Computed values

## ZrRhAl₅ (P4/mmm, #123), neutral Rh antisite on the Zr site (Rh_Zr), 28-atom cell
r²SCAN results
density of states within about 0.4 eV of the Fermi level: 0.284 states/eV per atom

## Ba₂Pd₄SbBi₃ (C222, #21), substitutional Cd impurity at the Pd site (Cd_Pd) (site 2 of 3), 1 in 12
MS-B86bl results
remark: doubtful: it includes the strain energy of another functional's geometry
substitution energy: 0.43 eV

## Co₃NiCu₂ (P6̄m2, #187)
vdW-DF2 results
density of states within about 0.2 eV of the Fermi level: 0.937 states/eV per atom
spin polarisation near the Fermi level: -58.31 %
largest spin moment on one atom: 1.587 μB

## Ag₂ZnSiS₄ (Pc, #7), substitutional Sb impurity at the S site (Sb_S) (site 2 of 4), 1 in 16
PBEsol+D3(BJ) results
net spin moment of the cell: 1 μB
largest spin moment on one atom: 0.445 μB

## CrSi (P4/nmm), (101) surface, 10.3 Å film
LDA results
density of states within about 0.2 eV of the Fermi level: 0.484 states/eV per atom

## UPt₅ (F4̄3m, #216), substitutional Au impurity at the Pt site (Au_Pt) (6-fold site), 5% Au
PBEsol results
lattice constant a: 7.403 Å
mean distance from the doped site to its 6 nearest neighbours: 2.632 Å
change in volume per atom: 0.594 %

## BaSbSe₂F (P2₁/c, #14), 2D sheet, 2 layers
rev-vdW-DF2 results
ionization potential: 5.63 eV

## Ca₂AgN (Cmcm, #63), neutral Ag interstitial (Agᵢ), 32-atom cell, from the pure elements
r2SCAN+SOC results
remark: doubtful: it includes the strain energy of another functional's geometry
formation energy: 0.42 eV